DFT results

We ran r2SCAN on oxygen vacancy (V_O) in amorphous indium gallium oxide with In:Ga = 1:1 (180-atom supercell, sample 7, EF at the CBM, referenced to ½O2) (remark: a learned potential made the glass; not checked against measurements; corrected for the glass's own relaxation) and found that its combined formation (lowest) and long-range migration energy, E_f + Eb, in the +2 charge state is 3.13 eV.
When antipolar orthorhombic (Pbca) Hf0.5Zr0.5O2 doped with 18.8 cat.% Sm, charge-compensated by oxygen vacancies on 4.69% of the O sites (cell and ions relaxed to zero stress, single Hf13Zr13Sm6O61 SQS cell) is calculated with r²SCAN+rVV10 (remark: not checked against measurements; the antipolar phase is strongly distorted), the shortest pseudocubic lattice parameter is 5.121 Å, the intermediate edge length of the pseudocubic cell is 5.164 Å and the largest pseudocubic lattice parameter is 5.248 Å.
When the gas-phase reaction Ru(chd)(CO)2 + SiF(OH)(OSiH3)2 → RuH(OSiF(OSiH3)2)(chd)(CO)2 (second reactant: a molecular model of a silanol beside a fluoride; surface modeled: silica; chd: 1,3-cyclohexadiene) is calculated with r²SCAN-D4//ωB97X-D3(BJ) (remark: not checked against measurements; the path may end in a higher isomer of the product), the ΔH_rxn at 298 K is -42.7 kJ/mol.
We ran r2SCAN on an O atom (bonded to 1 Ga and 3 Zn; 3.32 Å from the defect) at an O vacancy (charge +2; the missing O was bonded to 2 Ga and 2 Zn; nearest metals Ga at 2.1 Å, Zn at 2.4 Å, Zn at 2.8 Å, Ga at 3.0 Å and Zn at 3.4 Å) in amorphous gallium zinc oxide with an atomic Ga:Zn ratio of 1:2 (remark: not checked against measurements; a learned potential made the glass; includes a lasting rearrangement of the glass; without the cell's charged background, about 0.2 eV higher per unit of positive charge; with the core hole its sign may differ) and found that its ΔEB(O 1s, initial state) with respect to the pristine-film O average is 0.22 eV and its ΔEB(O 1s, initial state) with respect to the same site in the defect-free cell is -0.23 eV.
We ran RPBE//r²SCAN+rVV10 on the reaction C3H8(g) → CH(CH3)2* + H* (dissociative adsorption; CH(CH3)2 goes to the Si atom and H to the C atom) at an atom of a step's edge and the lower terrace's nearest (bare Si and bare C) on 4H-polytype SiC, (000-1) surface with bilayer steps, remaining dangling bonds terminated by H (2.62 nm² slab cell) (remark: r2SCAN+rVV10 missed its lab check on barriers) and found that its activation energy from the adsorbed state is 1.07 eV, its transition-state energy relative to the separated reactants is 1.25 eV, its reverse reaction barrier is 2.83 eV and its energetic span of the reaction path (largest rise from any state to a later one) is 1.25 eV.
When Sr4In2N (I41/amd) (r2SCAN structure) is calculated with LAK, the Fermi velocity averaged over the Fermi surface is 3.69 ×10⁵ m/s.
We ran PBEsol with a finer k-mesh on r²SCAN+rVV10 geometries on a shorted capacitor of polar (Pca21) Hf0.5Zr0.5O2 (111) between Ru(0001) electrodes (6 cation planes thick, ordered alloy, hcp Ru strained to fit the film, abrupt single-domain model, polarization counted from cubic fluorite, with 1/2 N added for each outermost cation at its top interface, polarized toward the top interface) (remark: the same calculation in HSE06 missed its lab check) and found that its Schottky barrier for electrons ΦBn (P away from the contact) is 1.61 eV, its electron barrier height for polarization directed toward the interface is 1.90 eV, its p-type Schottky barrier with polarisation pointing away from the interface is 2.42 eV and its hole barrier height for polarization directed toward the interface is 2.13 eV.
When (cyclopentadienyl)tris(dimethylamido)hafnium adsorbed on a full inhibitor layer of pivalic acid (bound by tBuCOOH → C5H9O2* + ½ H2; 3.8 per nm²) on bare Ru(0001) (1.57 nm² cell, gas at 10 Pa) is calculated with transition-state theory on r²SCAN+rVV10 (remark: not checked against measurements; with estimated vibrations), the log10 θeq of the intact molecule at 250 °C, neglecting reactions is -10.0.
When Ir on Al's site in L12 Al3Sc (Pm-3m) is calculated with r2SCAN (remark: not checked against measurements), the algebraically smallest eigenvalue of Pij, the elastic dipole tensor (positive if the crystal expands) is -3.8 eV, the median of the three elastic dipole tensor eigenvalues (positive when the crystal tends to expand) is -1.3 eV and the largest principal value of the elastic dipole tensor (positive for lattice expansion) is -1.3 eV.
We ran LDA on r²SCAN+rVV10 geometries on a freestanding HfO2 membrane with (101) faces and 6 cation layers, derived from the tetragonal P42/nmc polymorph (indexed on a 3.6 × 3.6 × 5.2 Å cell, 1×2 cell, bare, doped with 2 La for Hf and 1 O vacancy per 89 Å² cell, dopants in the outermost cation layer) (remark: not checked against measurements; the doped film is only metastable) and found that its energy to incorporate lanthanum from hexagonal La2O3 while expelling monoclinic HfO2 is -1.557 eV per La and its doping-induced shift of the dopant-side vacuum level relative to the far-side vacuum level is -0.60 eV.
When the reaction Rh(acac)(cod)* → Rh(cyclo[CH2CH2CHCHCH2CHCHCH])(acac)* + H* on Rh(111) precovered with 3.8 NH per nm² (1.57 nm² cell, acac: acetylacetonate, cod: 1,5-cyclooctadiene) is calculated with RPBE//rev-vdW-DF2 (remark: the reactant is unbound in this method, so this means little), the activation barrier relative to the adsorbed reactant is 1.33 eV.
We ran LAK on r²SCAN geometries on an O atom (bonded to 2 In and 2 Zn; 3.45 Å from the defect) at interstitial H (charge -1; as a hydroxyl; nearest metals In at 2.5 Å, In at 2.6 Å, In at 2.7 Å, Zn at 2.8 Å and In at 2.8 Å) in non-crystalline In–Ga–Zn oxide with [In]:[Ga]:[Zn] = 3:1:1 (remark: such values missed their lab check; a learned potential made the glass; metals trap two of the electrons, and in HSE06 such forms are almost never as stable as charge +1; includes a lasting rearrangement of the glass) and found that its electric quadrupole coupling constant C_Q of the O-17 nucleus is 2.85 MHz.
When a Zn atom (neighbours O at 1.92, 1.98 and 1.99 Å; H at 1.71 Å; nearest metal Zn at 3.01 Å; 1.71 Å from the defect) at an O vacancy holding two H (charge +1; as two H on metals; the missing O was bonded to 4 Zn; nearest metals Zn at 1.8 Å, Zn at 1.9 Å, Zn at 1.9 Å, Zn at 2.1 Å and Ga at 3.5 Å) in non-crystalline In–Ga–Zn oxide with [In]:[Ga]:[Zn] = 5:1:6 is calculated with r2SCAN (remark: a learned potential made the glass; the structure isn't a minimum in HSE06; this form is never the stable one in HSE06), the l = 0 component of the spin population in the atom's PAW augmentation sphere is 0.004 electrons, the p-orbital spin population in the atom's PAW sphere is 0.013 electrons and the spin-up minus spin-down d occupation in the atom's PAW sphere is 0.021 electrons.
When the C_O-Ta_Hf associate in m-HfO2 (q = +3, 3-coordinate O site, point group C1) is calculated with HSE06 at r²SCAN's lattice (remark: the structure may be metastable in r2SCAN), the interatomic distance d_C–O from the defect C, averaged over 2 adjacent O atoms is 1.493 Å.
When the gas-phase dissociation Rh(C2H4)(CO) → Rh(C2H4) + CO is calculated with r²SCAN-D4//ωB97X-D3(BJ) (remark: not checked against measurements), the bond dissociation energy at 0 K is 2.12 eV.
When the initial uptake of MoO2Cl2 after the inhibitor 3-hexyne (100 Pa; a layer with a one-molecule gap in each cell wherever it stays) on bare Mo(110) vs. a-HfO2 (6.7 OH/nm²) (P_prec = 10 Pa) is calculated with transition-state theory on optB88-vdW//r²SCAN+rVV10 (no better than guessing on published processes) (remark: r2SCAN+rVV10 missed its lab check on sticking probabilities; first steps on ideal surfaces, not a film's selectivity; one patch of a glass that a learned potential made; this approach missed its lab check on selectivity; uptake on Mo(110) may be too high), the decadic logarithm of the uptake rate ratio r(Mo(110))/r(HfO2) at 250 °C is 0.0, the decadic logarithm of the uptake rate ratio r(Mo(110))/r(HfO2) at 400 °C is 0.0 and the decadic logarithm of the uptake rate ratio r(Mo(110))/r(HfO2) at 550 °C is 0.1.
We ran transition-state theory on rev-vdW-DF2//r²SCAN+rVV10 on the reaction F* + aniline → NHPh* + HF on F-terminated amorphous SiO2 (4.1 F nm⁻²) (surface cell area 1.45 nm², p = 10 Pa) (remark: this method missed its lab check on sticking probabilities; one patch of a glass that a learned potential made; the slab has a lower form) and found that its log10 of the net turnover frequency in s⁻¹ at 150 °C, neglecting competing reactions is -9.9, its log10 of the net turnover frequency in s⁻¹ at 250 °C, neglecting competing reactions is -8.3, its log10 of the net turnover frequency in s⁻¹ at 350 °C, neglecting competing reactions is -7.1 and its log10 of the net turnover frequency in s⁻¹ at 450 °C, neglecting competing reactions is -6.2.
When the gas-phase dissociative electron attachment e⁻ + Ta(NtBu)(NH2)3 → Ta(NH2)3 + NtBu⁻ is calculated with PBE0-D3(BJ)//ωB97X-D3(BJ) (remark: not checked against measurements), the thermochemical threshold at 0 K is 5.90 eV.
When Hf0.5Zr0.5O2 with the tetragonal P42/nmc structure (in-plane lattice fixed to the polar phase's (011) plane at +1% biaxial strain, most stable orientation of this phase, one Hf16Zr16O64 special quasirandom structure) is calculated with PBEsol (remark: not checked against measurements), the tr(ε∞)/3 is 5.32.
We ran LAK on r²SCAN geometries on an In atom (bonded to 5 O and 1 H; to 5 O without the defect; 2.40 Å from the defect) at interstitial H (charge -1; as H on metal; nearest metals In at 1.8 Å, In at 2.0 Å, In at 2.4 Å, In at 3.2 Å and In at 3.6 Å) in non-crystalline In–Ga–Zn oxide with [In]:[Ga]:[Zn] = 4:1:1 (remark: such values missed their lab check, which had only other elements; a learned potential made the glass; the structure isn't a minimum in HSE06; usually not the lowest form at this charge; includes a lasting rearrangement of the glass) and found that its ¹¹⁵In C_Q is -232 MHz.
When gas-phase silyl group transfer between SiH3N(CH3)2 and SiH4 producing Si2H6 and HN(CH3)2 is calculated with transition-state theory with Eckart tunneling on ωB97M-V//ωB97X-D3(BJ) (remark: not checked against measurements), the log₁₀ of the rate coefficient in cm³ molecule⁻¹ s⁻¹ at 100 °C in the high-pressure limit is -37.6, the log₁₀ of the rate coefficient in cm³ molecule⁻¹ s⁻¹ at 200 °C in the high-pressure limit is -32.3, the log₁₀ of the rate coefficient in cm³ molecule⁻¹ s⁻¹ at 300 °C in the high-pressure limit is -28.8 and the log₁₀ of the rate coefficient in cm³ molecule⁻¹ s⁻¹ at 400 °C in the high-pressure limit is -26.4.
We ran ωB97M(2) with measured sublimation enthalpies and rev-vdW-DF2's formation energy of the solid on the reaction WOCl4(g) + 5 SiH4(g) → WSi2(s) + 2 SiCl2(g) + SiO(g) + 10 H2(g) (remark: the same calculation in ωB97M-V missed its lab check) and found that its reaction enthalpy at 298 K is 0.82 eV.
When the reaction Si2H6(g) → Si2H5* + H* (dissociative adsorption) at two bonded surface atoms (bare Ge and bare Ge) on Ge(110) with H termination away from the reaction site (1.36 nm² slab cell) is calculated with r²SCAN+rVV10, the d(Si–Ge) at the TS (bond formed) is 2.84 Å, the d(H–Ge) at the TS (bond formed) is 1.65 Å, the R(Si-H) in the transition-state geometry, bond broken is 1.79 Å and the lower bound on the imaginary mode frequency at the first-order saddle point is 218 cm⁻¹.
We ran PBEsol ΔSCF on r²SCAN+rVV10 geometries on a surface F atom (bonded to N of the adsorbate; 1.5 Å above the adsorbate-free surface's top heavy atom) beside reacted NH (turned into FHN (with F from the slab, on Al)) on Al2O3(0001) (α phase, fluorinated, bridging F: 15.3 nm⁻²) (surface concentration Γ = 0.73 nm⁻²) (remark: its lab check passed, but had no case like this; other products may be lower) and found that its F 1s core-level binding energy (CLBE, from the surface's pre-adsorption vacuum level, aligned to one measured peak) is 692.56 eV.
When the substitution of C2H3N3 for H2O in aqueous [Ni(C2H3N3)(H2O)5]²⁺ to form [Ni(C2H3N3)2(H2O)4]²⁺ (ligand, in any protonation state: 1,2,4-triazole) is calculated with ωB97M-V/SMD//B3LYP-D4 with 12 explicit outer waters (remark: this method missed its lab check; the method's mean absolute error on like measurements is 1.8 log units), the log K for binding at 25 °C is 3.8 and the standard Gibbs energy of reaction (ΔrG°) at 25 °C is -22.0 kJ/mol.
We ran scalar-relativistic r²SCAN on the Be–Os pair (neutral atoms, isolated) (lowest-energy electronic solution found, interaction potential in units of the bare nucleus–nucleus Coulomb energy) (remark: not checked against measurements; lacks spin-orbit coupling, which matters here) and found that its φ(r = 0.7 Å) is 0.0253, its φ(r = 0.8 Å) is 0.0172, its φ(r = 0.9 Å) is 0.0117, its φ(r = 1 Å) is 0.00796, its φ(r = 1.1 Å) is 0.00532 and its φ(r = 1.2 Å) is 0.00352.
When a self-standing TiO2(001) film of 6 cationic layers derived from the bulk brookite structure (9.2 × 5.4 × 5.1 Å cell setting, +2% equibiaxial strain, adsorbate-free) is calculated with one-shot HSE06 on r²SCAN+rVV10 orbitals and geometries (remark: not checked against measurements; these methods wrongly put other TiO2 phases below rutile), the energy relative to the bulk rutile (P42/mnm) phase without strain is 208.8 meV per cation and the energy of the equally strained crystal that it was cut from relative to the bulk rutile (P42/mnm) phase without strain is -13.3 meV per cation.
When the neutral point defect Va_V in V (Im-3m, cubic) is calculated with r²SCAN+rVV10 on rescaled r²SCAN geometries (remark: not checked against measurements; run without spin, though r2SCAN would give the crystal moments), the E_form is 2.69 eV. In experiments on V (bcc, Im-3m), the vacancy formation energy is 2.2 eV.
When SiFI3* dissociation to SiFI2* + I* on the CoSi(100) surface exposing both Co and Si is calculated with r²SCAN+rVV10//rev-vdW-DF2 (remark: the same calculation in rev-vdW-DF2 missed its lab check; the barrier may be too low, as DFT didn't follow the whole path; the slab's lower magnetic state isn't used), the activation barrier relative to the adsorbed reactant is 0.12 eV and the energy of the activated complex relative to the reactant in the gas phase is -2.87 eV.
We ran r²SCAN molecular dynamics on one impact of a neutral 15 eV He atom on clean (100) surface of tungsten (normal impact, aim point at in-plane distances of 1.46 and 1.59 Å from two outermost-layer W atoms, sample at 0 K, depths referenced to the topmost host atom, negative outward) (remark: one trajectory, not a mean) and found that its projectile–nearest-atom separation at 17.8 fs is 1.21 Å, its projectile–nearest-atom separation at 18.4 fs is 1.23 Å, its projectile–nearest-atom separation at 37 fs is 1.54 Å, its projectile–nearest-atom separation at 56.4 fs is 1.51 Å, its projectile–nearest-atom separation at 70.9 fs is 1.87 Å and its projectile–nearest-atom separation at 84.9 fs is 3.53 Å.
When Hf0.5Zr0.5O2 in the tetragonal P42/nmc structure with Er replacing 6.25% of the cations, charge-balanced by vacancies on 1.56% of the O sites (in-plane lattice fixed to the polar phase's (111) plane at +2% biaxial strain, most stable orientation of this phase, one Hf15Zr15Er2O63 special quasirandom structure) is calculated with r²SCAN+rVV10 (remark: not checked against measurements; the tetragonal cell is distorted, and is tetragonal only on average), the tr(ε∞)/3 is 4.83.
When the reaction C2H5* → H* + C2H4(g) (β-hydride elimination; the group's β H atom goes to a surface As atom that is bonded to its site) at a threefold atom at the trench's edge and the dimer atom that it bears (Ga-C2H5 and bare As) on otherwise clean GaAs(001)-β2(2×4) surface (2.55 nm² slab cell) is calculated with transition-state theory on r²SCAN+rVV10 (remark: not checked against measurements; the products lie above the transition state), the log10[k(400 °C)/s⁻¹] is 3.0, the log10[k(550 °C)/s⁻¹] is 4.8 and the log10[k(700 °C)/s⁻¹] is 6.1.